With SCAN, we obtain for CuAu-ordered GaAs0.5P0.5 (P-4m2) an energy relative to the composition-weighted average of GaP and GaAs in their F-43m forms of 8.628 meV/atom.